According to hybrid DFT (HSE06), Zn3Sn3Sb5P (Cm, #8) (remark: doubtful: it includes the strain energy of another functional's geometry) has an energy of mixing ΔE_mix (reference states: ZnSnP2 and ZnSnSb2, both in space group R3m) of -1.700 meV/atom.